InGaAlP3 (Cm, #8)
functional: PBE+D3
formation energy from the elements: -0.42 eV/atom